Q: What does optB88-vdW//rev-vdW-DF2 give for the dissociation of adsorbed CH₃O into adsorbed HCHO and H on Ir(211) (remark: not checked against measurements)?
A: The reaction energy (each species adsorbed separately) is -0.39 eV.

Task: estimate the HSE06 + transition-state theory with r2SCAN prefactors result for oxygen vacancy (V_O) in amorphous indium gallium zinc oxide with In:Ga:Zn = 2:1:3 (model 7 (162 atoms/cell)) (remark: a learned potential made the glass; not checked against measurements).
Answer: activation energy of the defect's diffusivity (charge +2, 100 to 400 °C) 1.43 eV and log10 of the diffusivity's Arrhenius prefactor in cm²/s (charge +2, 100 to 400 °C) -0.9

Task: estimate the ωB97X-D3(BJ) result for the gas-phase reaction between PtF₆ and atomic H yielding PtF₅ and HF by abstraction.
Answer: Pt-F distance (reacting bond in the first reactant) 1.82 Å, Pt-F Mayer bond order (reacting bond in the first reactant) 0.93 and Hirshfeld charge on the Pt in the first reactant 1.05 e

Q: What does r²SCAN give for polar Pca2₁ HfO₂ containing Co on 6.25% of cation sites together with compensating O-site vacancies on 3.12% of O sites (fully relaxed at zero stress, one Hf₃₀Co₂O₆₂ special quasirandom structure, uniform switching path that exchanges the polar and spacer layers) (remark: not checked against measurements)?
A: The switching barrier is 71.9 meV per formula unit, the energy of the reversed state relative to the start, with the dopants left in place is 41.9 meV per formula unit and the spontaneous polarization (half the charge switched along c) is 46.3 μC/cm².

Q: What does GGA-PBEsol give for Si-substituted wurtzite Al₀.₇₅Sc₀.₂₅N (cation-site fraction 6.25%) with compensating cation vacancies (cation-site fraction 2.08%) (single-domain (0001) epitaxial film, +1% biaxial strain, alloy modeled by one Al₃₂Sc₁₂Si₃N₄₈ SQS) (remark: the same calculation in r2SCAN+rVV10 missed its lab check)?
A: The piezoelectric constant d33,f of a clamped film (along its normal) is 14.04 pm/V.

Task: estimate the PBEsol at r2SCAN's lattice result for P replacing N paired with an interstitial H atom in hexagonal gallium(III) nitride (q = +1, point group Cs) (remark: the structure may be metastable in r2SCAN).
Answer: bond length H-N (at the defect) 1.038 Å

Q: What does r²SCAN give for Cl on the Si site at the Σ11 (113)[11̄0] symmetric tilt grain boundary in fluorite NiSi₂ (site of lowest segregation energy, one solute atom per 0.72 nm²)?
A: The shortest Cl-Si distance from the solute is 2.14 Å, the shortest Cl-Ni distance from the solute is 2.30 Å, the Bader charge of the Cl solute is -0.75 e and the Voronoi volume of the Cl solute is 16.9 Å³.

Q: What does RPBE//rev-vdW-DF2 give for TiBr adsorbed on Si-terminated C54-TiSi2(111) (remark: the same calculation in rev-vdW-DF2 missed its lab check)?
A: The formation energy (against Ti(s), HBr(g) and H2(g)) is -2.24 eV.